GaN (gallium nitride), F replacing N paired with Mg replacing Ga (F_N–Mg_Ga), charge +1, atom: F with 1 Mg at 2.05 Å and 3 Ga at 2.19 to 2.28 Å, part of the defect by HSE06 ΔSCF on r2SCAN geometries (remark: such values missed their lab check, which had only other elements) -> core-level F 1s binding-energy shift (relative to F on N's site at charge +2) -0.13 eV
the third transition state in the aqueous cleavage of the Si-Si bond of Si(OSiH3)(SiH3)(OH)-SiH3 (a cluster model of silicon with oxygen) by water, 3 further explicit waters, in pure water, associative path; at this point: H transfer by ωB97M-V/SMD//B3LYP-D4 -> intrinsic atomic orbital charge on the central Si 1.52 e, intrinsic atomic orbital charge on the leaving Si -0.07 e